Calculated properties

1. monoclinic Rh2CoRu5Ni4 (Cm): HSE06 net magnetic moment μ 0.92 μB per atom
2. monoclinic AlVO3 (C2/m): PBEsol net magnetic moment μ 0.40 μB per atom
3. monoclinic NiCu (001) (C2/m), 11.5 Å thick layer: LDA net magnetic moment μ 0.09 μB per atom
4. cubic Eu2RuH6 (110) (Fm-3m), 7.8 Å thick layer: HSE06 net magnetic moment μ 1.56 μB per atom
5. orthorhombic FePd3Cu (100) (Cmcm), 3.9 Å thick layer: HSE06 (remark: doubtful: the cells may be in different spin or electronic states, so their differences needn't come from the stated change) net magnetic moment μ 0.87 μB per atom
6. monoclinic SrCoGe2O6 (C2/c): HSE06 net magnetic moment μ 0.30 μB per atom
7. rhombohedral CrNbCN (11-20) (R3m), 6.1 Å thick layer: PBEsol net magnetic moment μ 0.09 μB per atom
8. hexagonal GdPdSn (P-62m): PBEsol net magnetic moment μ 2.37 μB per atom
9. rhombohedral BaSrOsRhO6 (R3): PBEsol net magnetic moment μ 0.27 μB per atom
10. orthorhombic VPd5 (Cmmm): r2SCAN net magnetic moment μ 0.24 μB per atom
11. hexagonal Zr2VFe3 (10-10) (P63/mmc), 13.0 Å thick layer: WC (remark: doubtful) net magnetic moment μ 0.61 μB per atom
12. UNi2P2 (I4/mmm), (100) surface, 3.7 Å film: r2SCAN net magnetic moment μ 0.62 μB per atom
13. Ba3SrCu2Si4O14 (Cm): HSE06 net magnetic moment μ 0.08 μB per atom
14. tetragonal HfMn4As2 (100) (P42/mnm), 10.4 Å thick layer: PBEsol (remark: doubtful) net magnetic moment μ 0.48 μB per atom
15. trigonal Fe6Co5Ni (10-10) (P-3m1), 10.3 Å thick layer: r2SCAN net magnetic moment μ 2.34 μB per atom
16. Mn6SiGe (P4/mmm): r2SCAN+rVV10 (remark: doubtful: the cells may be in different spin or electronic states, so their differences needn't come from the stated change) net magnetic moment μ 1.78 μB per atom
17. hexagonal La3CoGa3Ge2 (P-62m): SOGGA net magnetic moment μ 0.03 μB per atom
18. MnFeAl2, thin (110)-oriented layer, thickness ≈ 8 Å, Ti substituted for the outermost Al: r2SCAN (remark: doubtful) net magnetic moment μ 1.09 μB per atom
19. trigonal Fe5Ge (11-20) (P-3m1), 8.0 Å thick layer: HSE06 net magnetic moment μ 2.36 μB per atom
20. cubic MoCoSi (110) (F-43m), 5.8 Å thick layer: PBEsol net magnetic moment μ 0.00 μB per atom
21. tetragonal VRu4Ge3 (100) (I4/mmm), 10.6 Å thick layer: HSE06 net magnetic moment μ 0.00 μB per atom
22. tetragonal Ti6Fe2Co3Ir (I4mm): PBEsol net magnetic moment μ 0.26 μB per atom
23. monoclinic MnCo2Ni2Pt3 (Cm): MGGAC net magnetic moment μ 1.32 μB per atom
24. Sn3AsTe2, (110) film, about 12 Å thick (on the ordered crystal's own axes), with Ti for the outermost Sn: PBEsol net magnetic moment μ 0.21 μB per atom
25. trigonal Ru5Co3 (11-20) (P3m1), 4.0 Å thick layer: HSE06 (remark: doubtful: the cells may be in different spin or electronic states, so their differences needn't come from the stated change) net magnetic moment μ 1.05 μB per atom
26. tetragonal Co4PdPt4Ni4 (I4/m): PBEsol net magnetic moment μ 0.91 μB per atom
27. tetragonal VNi5P (P4/mmm): r2SCAN net magnetic moment μ 0.24 μB per atom
28. orthorhombic MnFe4Ni (010) (Amm2), 4.2 Å thick layer: PBEsol (remark: doubtful) net magnetic moment μ 2.11 μB per atom
29. Cs2NaFeCl6 double perovskite (110), 7.3 Å thick layer: r2SCAN net magnetic moment μ 0.50 μB per atom
30. orthorhombic FeCo5Al6 (010) (Cmmm), 6.0 Å thick layer: HISS net magnetic moment μ 0.78 μB per atom
31. hexagonal MoRu2Co (11-20) (P-6m2), 4.0 Å thick layer: r2SCAN+rVV10 net magnetic moment μ 0.62 μB per atom
32. Sm2CN2O2 (P-3m1), (11-20) surface, 9.5 Å film: PBEsol (remark: doubtful) net magnetic moment μ 1.43 μB per atom